At the r2SCAN level, ScCoSi [Pnma] shows a vibrational free energy (50 K) of 47 meV/atom, a vibrational free energy (100 K) of 45 meV/atom, a vibrational free energy (200 K) of 35 meV/atom, a vibrational free energy (298 K) of 15 meV/atom, a vibrational free energy (600 K) of -87 meV/atom and a vibrational free energy (1000 K) of -279 meV/atom.
According to r2SCAN, Zn4P6N12Te [I-43m] (remark: signs depend on the cell's orientation) has a piezoelectric strain coefficient (d14) of 1.3 pC/N.
According to r2SCAN, the Ti 2p core level of D022 TiAl3 [I4/mmm] (reference: titanium, in space group 194) has a binding energy from the Fermi level of 453.48 eV, a binding energy shift of -0.32 eV, an initial state part of the shift of -0.36 eV and a screening part of the shift of 0.04 eV.
At the r2SCAN + SOC level, free carriers (electrons) in CaSiF6 [Fm-3m] shows a Seebeck coefficient at 300 K (doping 1e+18 per cm³) of -435 μV/K, a Seebeck coefficient at 300 K (doping 1e+19 per cm³) of -242 μV/K and a Seebeck coefficient at 300 K (doping 1e+20 per cm³) of -85 μV/K.
At the PBEsol + SOC level, HfZr2N [Cmc21] shows a resistivity at 300 K (a) of 42 μΩ cm, a resistivity at 300 K (b) of 130 μΩ cm and a resistivity at 300 K (c) of 56 μΩ cm.
According to r2SCAN + SOC, valence-band holes in BiScO4 [P2/c] has a Seebeck coefficient at 900 K (doping 1e+18 per cm³) of 860 μV/K, a Seebeck coefficient at 900 K (doping 1e+19 per cm³) of 665 μV/K, a Seebeck coefficient at 900 K (doping 1e+20 per cm³) of 467 μV/K and a Seebeck coefficient at 900 K (doping 1e+21 per cm³) of 271 μV/K.
At the r2SCAN level, Cu2MgO4 [I4_1/a] (at 600 kelvin) shows a frequency below which heat is carried (50%) of 78 cm-1 and a frequency below which heat is carried (90%) of 335 cm-1.
According to r2SCAN, Cu3Cr8SnS16 [R3m] has a rms displacement along one axis at 298 K (Cu) of 0.096 Å, a rms displacement along one axis at 298 K (Cr) of 0.076 Å, a rms displacement along one axis at 298 K (Sn) of 0.079 Å and a rms displacement along one axis at 298 K (S) of 0.080 Å.